With r2SCAN+rVV10, we obtain for a single W adatom on Ta(110) with Pt in a quarter of its top layer (remark: the added element's arrangement is assumed) a distance to the closest Ta atom at the transition state for the easiest surface hop of 2.39 Å, a transition-state height above the clean surface's topmost atom, for the lowest-barrier hop of 1.84 Å, a net Bader charge at the saddle point of the lowest-energy hopping path of -0.44 e and an unsigned Hirshfeld spin moment of the adatom in the transition state for the easiest hop of 0.68 μ_B.